Calculated properties

Crystal  Symmetry  Case  Method  Remark  H − H(Cmce) [meV atom⁻¹]
CO2  Fm-3m, cubic  pressurized to 6 GPa  MACE-MPA-0 (machine-learned potential)  doubtful: it includes the strain energy of another functional's geometry  2770
CSe2  P42/mnm, tetragonal  p = 0.5 GPa, P41212 before relaxation  HSE06+D3  -  15.79